Calculated properties

At the r2SCAN+rVV10 level, the reaction O-H* + O-Ta(OEt)4* → (O)2Ta(OEt)3* + EtOH (later ligand exchange; following O-H* + Ta(OEt)5 → O-Ta(OEt)4* + EtOH; the grafted Ta is bonded to one O and one OH of the surface) on amorphous SiO2 with 4.1 OH per nm² (1.45 nm² cell) (remark: not checked against measurements; one patch of a glass that a learned potential made) shows a reaction energy (to the separated products) of 0.83 eV, a reaction energy (to the separated products, at the best site found) of 0.74 eV, a reaction energy (to the adsorbed products, before desorption) of -0.20 eV and a desorption energy of the gaseous product of 1.03 eV.

According to r2SCAN+rVV10//rev-vdW-DF2, c-[CH(O)CHCHCHCH]* + O* → c-[CCHCH(O)CHCH]* + OH* on Rh(100) (remark: not checked against measurements) has a reaction energy (each species adsorbed separately) of 0.42 eV.

According to r2SCAN+rVV10//rev-vdW-DF2, the reaction N2O* → N2* + O* on Ir(111) precovered with 3.1 acac per nm² (1.61 nm² cell, acac: acetylacetonate) (remark: not checked against measurements; an adsorbed state may be short-lived; the layer rearranges into a lower form than its reference; the layer has a lower arrangement that the search missed; the search may have missed a lower arrangement of the layer) has a reaction energy (each species adsorbed separately) of -1.75 eV.

At the optB88-vdW//rev-vdW-DF2 level, dissociation of adsorbed AlHCl₂ into AlCl₂* and H* on Al-terminated Ni₂Al₃(101̄1) (remark: this method puts whole depositions too far uphill) shows a reaction energy (each species adsorbed separately) of 0.23 eV.

At the RPBE//rev-vdW-DF2 level, the surface reaction HCOOH_ads → HCOO_ads + H_ads on Mo(110) with 3.6 × 10¹⁴ cm⁻² of preadsorbed PF₃ (1.12 nm² surface supercell) (remark: not checked against measurements) shows a reaction energy (each species adsorbed separately) of -1.14 eV.

According to rev-vdW-DF2, the reaction NH3* + I* → NH2* + HI* on Al-terminated NiAl(100) (remark: not checked against measurements) has a reaction energy (each species adsorbed separately) of 1.44 eV.

According to RPBE//rev-vdW-DF2, the reaction SiH3Cl* → SiH3* + Cl* on Si-terminated MnP-type RhSi(011) (axes b < a < c) precovered with 4.4 CH2CHCH2 per nm² (1.58 nm² surface supercell) (remark: not checked against measurements; an adsorbed state may be short-lived; the layer rearranges into a higher form than its reference, and a lower one may exist) has a reaction energy (each species adsorbed separately) of 1.03 eV.

At the r2SCAN+rVV10 level, the etch step *La + *OH + HF(g) → *La-F + H2O(g) (HF turning OH into H2O; once the site has reacted with 1 HF) on h-La₂O₃(0001), bare (1.20 nm² supercell) (remark: not checked against measurements; other bonds change too) shows a reaction energy (from the separated reactants to the separated products, at the best site found) of -0.81 eV.

At the r2SCAN+rVV10//rev-vdW-DF2 level, dissociation of adsorbed Zr(C₂H₅)F₃ into Zr(C₂H₄)F₃* and H* on Al-terminated ZrAl₃(110) (D0₂₃ structure) (remark: this method puts whole depositions too far uphill) shows a reaction energy (each species adsorbed separately) of 0.08 eV.

According to rev-vdW-DF2, the reaction CH3CHCHC* → CH2CHCHC* + H* on Ni/Si-terminated NiSi(010) (axes b < a < c) (remark: not checked against measurements) has a reaction energy (each species adsorbed separately) of 0.03 eV.

At the RPBE//rev-vdW-DF2 level, the loss of one H atom from adsorbed HCHO to the Ru(0001) surface, leaving HCO* and H*, at a chlorine precoverage of 5.9 atoms per nm² (1.02 nm² surface supercell) (remark: not checked against measurements) shows a reaction energy (each species adsorbed separately) of -0.51 eV.

At the RPBE//rev-vdW-DF2 level, the reaction AlH(CH3)2I* → Al(CH3)2I* + H* on Al/Cu-terminated η2-CuAl(001) (axes b < c < a) (remark: this method puts whole depositions too far uphill) shows a reaction energy (each species adsorbed separately) of 0.14 eV.

At the r2SCAN+rVV10//rev-vdW-DF2 level, the formation of ScI* and I* from adsorbed ScI₂ on (010)-oriented ScSi with Sc/Si surface termination (Miller indices for c < a < b) (remark: this method puts whole depositions too far uphill) shows a reaction energy (each species adsorbed separately) of 0.66 eV.

According to HSE06-D3(BJ)//r2SCAN+rVV10, the etch step F(g) → F (on its neighbour Ge), with none of the surface's bonds parted (the first reaction of F• near the Ge-Ge back bond of (*Ge)(*Si)GeF2; once the site has reacted with 1 F2) on (100)-(2×1) Si₀.₅Ge₀.₅ with one F on each dimer atom (near the site: one Ge atom starts bonded to Si at 2.37, Ge at 2.43, Ge at 2.44, Ge at 2.45 Å, 1.22 nm² cell) (remark: not checked against measurements; its electronic state is in doubt; one random arrangement of the alloy) has a reaction energy (from the separated reactants to the product) of -2.25 eV.

At the rev-vdW-DF2 level, the decomposition of CH₂CHCHC* into CHCHCHC* and H* over the Mo/Si-terminated (110) facet of MoSi₂ in its tetragonal phase (remark: not checked against measurements) shows a reaction energy (each species adsorbed separately) of 0.14 eV.

At the RPBE//rev-vdW-DF2 level, the reaction HfNI3* → HfNI2* + I* on Hf/N-terminated HfN(100) (remark: this method puts whole depositions too far uphill) shows a reaction energy (each species adsorbed separately) of -0.06 eV.